Task: estimate the r2SCAN+rVV10 result for CsIn3Ga2Te8 in No. 12 (temperature: 300).
Answer: r2SCAN BTE 4ph share of heat-carrying phonon scattering at T = 300 K 16 % and r2SCAN BTE mean free path Λ50 at 50% thermal conductivity accumulation at 300 K 4.8 nm

Q: What does phonons alone in PBEsol, at 300 K give for Y2Os in No. 139?
A: The electron MFP at 300 K is 19.7 nm.

Task: estimate the HSE result for SnO in No. 26.
Answer: calculated Eg^dir 2.08 eV
In the lab, SnO (P4/nmm) shows a smallest direct gap of 2.5 eV.

Task: estimate the PBEsol, quasi-harmonic to first order result for Ti4As3 in No. 220.
Answer: mean linear thermal expansivity at 300 K calculated with the PBEsol functional 10.3 ppm/°C, linear thermal expansivity α averaged from 300 K to 1000 K using the PBEsol functional 11.2 ppm/°C, mode-averaged Grüneisen parameter at 300 K calculated with the PBEsol functional 1.77 and isochoric thermal pressure coefficient at 300 K calculated with the PBEsol functional 4.40 MPa/K

Task: estimate the r2SCAN+rVV10 result for SrCdSnSe4 in No. 40.
Answer: net magnetization 0.00 μB per atom

Q: What does r²SCAN give for PbO2 in No. 164?
A: The volumetric mass density is 8.72 g/cc and the cohesive energy is 3.65 eV atom⁻¹.
In the lab, PbO2 (P42/mnm) shows a cohesive energy of 3.354 eV per atom (298.15 K, atomisation enthalpy at 298 K). In the lab, PbO2 (tetragonal, P42/mnm) shows a density of 9.37 g/cm³.

Q: What does r2SCAN, from the Fermi surface give for NbFe2Ir5 in No. 139?
A: The average plasma frequency ωp is 3.20 eV.

Task: estimate the DD-r2SCANH with spin-orbit coupling result for Cu2GaAlS4 in No. 82.
Answer: calculated band gap 2.84 eV